Calculated properties

According to r²SCAN+rVV10, Ba2Ca2As2O in I4/mmm has a Ba-projected mean phonon frequency of 85 1/cm, a Ca-projected mean phonon frequency of 193 1/cm, an As-projected mean phonon frequency of 123 1/cm and an O-projected mean phonon frequency of 318 1/cm.
At the r2SCAN level, Sr3BiAlO6 in No. 14 shows a Sr-projected mean phonon frequency of 149 1/cm, a Bi-projected mean phonon frequency of 112 1/cm, an Al-projected mean phonon frequency of 430 1/cm and an O-projected mean phonon frequency of 380 1/cm.
According to r²SCAN+rVV10, TeSe2 in No. 5 has a Te-projected mean phonon frequency of 96 1/cm and a Se-projected mean phonon frequency of 125 1/cm.
At the r²SCAN+rVV10 level, V3MoS8 in Cm shows a V-projected mean phonon frequency of 272 1/cm, a Mo-projected mean phonon frequency of 218 1/cm and a S-projected mean phonon frequency of 288 1/cm.
At the r2SCAN level, SrHf4(PO4)6 in R-3 shows a Sr-projected mean phonon frequency of 100 1/cm, a Hf-projected mean phonon frequency of 164 1/cm, a P-projected mean phonon frequency of 662 1/cm and an O-projected mean phonon frequency of 509 1/cm.
At the r2SCAN level, CuCo3Sn2S8 in No. 44 shows a DOS-weighted average phonon frequency ωav of 233 1/cm, a Debye temperature from the mean phonon frequency of 446 K, a largest phonon DOS gap of 0 1/cm, a zero-point energy of 43.3 meV per atom and a cV(298 K) of 0.423 J g⁻¹ K⁻¹.
At the r2SCAN level, Ag3TiF7 in No. 160 shows an Ag-projected mean phonon frequency of 91 1/cm, a Ti-projected mean phonon frequency of 350 1/cm and a F-projected mean phonon frequency of 282 1/cm.
According to r2SCAN, Ba2SrSc2O6 in I4/mmm has a Ba-projected mean phonon frequency of 102 1/cm, a Sr-projected mean phonon frequency of 144 1/cm, a Sc-projected mean phonon frequency of 310 1/cm and an O-projected mean phonon frequency of 345 1/cm.
At the r2SCAN level, La5Ni6In11 in No. 65 shows a La-projected mean phonon frequency of 100 1/cm, a Ni-projected mean phonon frequency of 140 1/cm and an In-projected mean phonon frequency of 111 1/cm.
At the r²SCAN+rVV10 level, elpasolite Cs2LiYCl6 in Fm-3m shows a Cs-projected mean phonon frequency of 55 1/cm, a Li-projected mean phonon frequency of 219 1/cm, an Y-projected mean phonon frequency of 160 1/cm and a Cl-projected mean phonon frequency of 145 1/cm.
According to r²SCAN+rVV10, Hg4BeSe5 in No. 82 has a Hg-projected mean phonon frequency of 58 1/cm, a Be-projected mean phonon frequency of 432 1/cm and a Se-projected mean phonon frequency of 150 1/cm.
At the r2SCAN level, CaRuF6 in No. 148 shows a Ca-projected mean phonon frequency of 218 1/cm, a Ru-projected mean phonon frequency of 273 1/cm and a F-projected mean phonon frequency of 287 1/cm.